First-principles data

r²SCAN+rVV10 predicts that one Sr atom on free-standing single-layer h-BN with a tetravacancy (one N and its three neighbours) where O replaces each of the 6 rim atoms (remark: not checked against measurements; the atom falls into the opening, which then holds it; leaving the opening costs more) has a permeation barrier across the sheet, referenced to the landing site of 0.00 eV.
r²SCAN+rVV10 gives one W atom on free-standing monolayer 1H-WS2 with a vacancy of one W and all its six S neighbours (remark: not checked against measurements; the empty opening is metastable; assumes that the spin changes freely; leaving the opening costs more) a permeation barrier across the sheet, referenced to the landing site of 0.43 eV.
RPBE on r²SCAN+rVV10 geometries gives isolated In atom on free-standing monolayer 1H-MoS₂ containing a tilt grain boundary of misorientation angle 21.8° made of 5- and 7-membered rings with Mo-Mo homoelemental bonds (remark: not checked against measurements) a permeation barrier across the sheet, referenced to the landing site of 3.60 eV.
r²SCAN+rVV10 on rev-vdW-DF2 geometries predicts that Al adatom on free-standing O-doped 1H-TaS₂ monolayer (one upper-face S replaced by O) (remark: not checked against measurements; noisy, as this method makes the sheet falsely magnetic) has a top-to-bottom penetration barrier (Eb) from the as-landed adsorbed state of 2.86 eV and a through-layer migration barrier for an atom landing on the lower face, relative to its landing site of 2.80 eV.
HSE06+rVV10 on r²SCAN+rVV10 geometries predicts that one Fe atom on a free-standing pristine PtSe₂ monolayer with the octahedral 1T structure (remark: not checked against measurements; may not be converged; a trap on the path costs more to leave) has a permeation barrier across the sheet, referenced to the landing site of 0.05 eV.
rev-vdW-DF2 on r²SCAN+rVV10 geometries predicts that single bismuth atom on free-standing graphene with a triple vacancy (remark: not checked against measurements; leaving the opening costs more) has a permeation barrier across the sheet, referenced to the landing site of 2.94 eV.
HSE06+rVV10 on r²SCAN+rVV10 geometries gives one Ta atom on a free-standing pristine TiS₂ monolayer with the octahedral 1T structure (remark: not checked against measurements; a trap on the path costs more to leave) a permeation barrier across the sheet, referenced to the landing site of 0.47 eV.
HSE06+rVV10 on r²SCAN+rVV10 geometries gives one Li atom on free-standing nanoporous graphene with a H-terminated one-ring pore (6 C atoms removed, 6 rim atoms each bonded to one H) (remark: not checked against measurements) a permeation barrier across the sheet, referenced to the landing site of 1.29 eV.
r²SCAN+rVV10 gives one Li atom on defect-free freestanding single-layer 1H-WS₂ (remark: not checked against measurements) a permeation barrier across the sheet, referenced to the landing site of 4.67 eV.
rev-vdW-DF2 on r²SCAN+rVV10 geometries gives one Co atom on free-standing monolayer InSe with one Se vacancy in the upper face (remark: not checked against measurements; from below, a trap on the path costs more to leave) a top-to-bottom penetration barrier (Eb) from the as-landed adsorbed state of 0.73 eV and a through-layer migration barrier for an atom landing on the lower face, relative to its landing site of 0.23 eV.
rev-vdW-DF2 on r²SCAN+rVV10 geometries predicts that one W atom on a free-standing pristine HfSe₂ monolayer with the octahedral 1T structure (remark: not checked against measurements) has a permeation barrier across the sheet, referenced to the landing site of 1.36 eV.
rev-vdW-DF2 on r²SCAN+rVV10 geometries predicts that one Ti atom on free-standing monolayer 1H-MoTe2 with O in place of one Te of the upper face (remark: not checked against measurements; a trap on the path costs more to leave; assumes that the spin changes freely) has a top-to-bottom penetration barrier (Eb) from the as-landed adsorbed state of 2.19 eV and a through-layer migration barrier for an atom landing on the lower face, relative to its landing site of 1.79 eV.